DFT results

ScMn2Al5 (space group I4/mmm), +1.6% biaxial strain in the (001) plane by SCAN → calculated band-gap energy 0.0 eV
silica (space group P212121), -1% (001) biaxial strain by Tersoff (force field) → energy relative to the unstrained structure 0.635 meV per atom, average in-plane stress (tensile positive) -0.681 GPa
Ni4SnSiO8 (space group F-43m), up-up-down-down antiferromagnetic order by LDA → calculated band-gap energy 0.3 eV
Ca4Ir2Co2AlGa (space group C2) by PBEsol+DMFT → long-time d-shell moment in the paramagnet (maximum over sites) 0.558 μ_B, largest unscreened (instantaneous) d-shell local moment 1.439 μ_B, m*/m_band 1.812
SnSi5Ge6 (space group C222) by LDA → conduction-band effective mass 0.27 m₀
ZrP12 (space group Fm-3m) by HSE06 → calculated band-gap energy 0.0 eV
Rb2Ag2HfSe4 (space group C222) by HSE06 → calculated minimum direct band gap 3.040 eV
Mg2Zn5O7 (space group Imm2), Imm2 order with 43% unlike pairs by HSE06 → formation enthalpy -1.9 eV per atom
HgGeBi2 (space group I-42d), -0.8% axial strain in the [110] direction by mBEEF → DOS within ~0.2 eV of EF 0.176 states/eV per atom
VCr2InB4 (space group Pmmm) by SevenNet-l3i5 (machine-learned potential) → average volume per atom 10 Å³ per atom
InAl4N4As (space group I-4) by PBEsol → wavenumber of the lowest-lying optical phonon at the Brillouin zone centre (negative if imaginary) 148.4 cm-1, relative permittivity εr (electronic contribution, averaged over directions) 6.956, n∞ (orientational average) 2.638
Ta2WCo5 (space group Pmmm) by rMS-RPBEl → DOS within ~0.2 eV of EF 0.870 states/eV per atom
ScPt6Zn (space group P4/mmm) by PBEsol → calculated band-gap energy 0.0 eV
FeCo3Ge (space group Cmcm), at 2 GPa by PBEsol → average volume per atom 11 Å³ per atom
Pb2SnTi3O9 (space group P4/mmm), at 6 GPa by PBEsol → average volume per atom 12 Å³ per atom
NbNiPd (space group Pmmn) by PBEsol → DOS within ~0.4 eV of EF 0.696 states/eV per atom